MACE-MPA-0+D3(BJ) (machine-learned potential) gives gadolinium orthoniobate (GdNbO4) (#13) an average volume per atom of 13 Å³ per atom.

HSE06 gives RhLaAsO(100) surface (#129) (film thickness 8.2 Å) an ionization potential of 3.9 eV.

optPBE-vdW predicts that a La_Sr center in SrGeOSe2 (#19) (1 of 8 replaced) (remark: doubtful: it includes the strain energy of another functional's geometry) has a substitutional energy of 0.4 eV.

HSEsol predicts that Ni4Ru5CoRh2 (#8) has a calculated band gap Eg of 0.0 eV.

SevenNet-l3i5 (machine-learned potential) predicts that PdAu6In2 (C2/m) (remark: without LO-TO splitting) has a top zone-centre optical mode of 126 1/cm.

vdW-DF2 gives SnCuZr(11-20) surface (#187) (film thickness 8.8 Å) (remark: doubtful: it includes the strain energy of another functional's geometry) a γ_surf of 1.0 J/m2.

TM gives Sc6TeSe (Amm2) an average DOS within approximately ±0.4 eV of the Fermi level of 1.049 states/eV per atom.

SG4 predicts that a Vac_S× center (site 3 of 3) in HgCd6S3Te4 (#160) (relative to the pure elements, supercell of 42 atoms) (remark: doubtful: it includes the strain energy of another functional's geometry) has a defect formation enthalpy ΔHf of 2.5 eV.